Simulation summary

We ran DFT-PBEsol on ordered Sc0.125Ga0.125Al0.75N (F-43m) and found that its static εr is 9.5.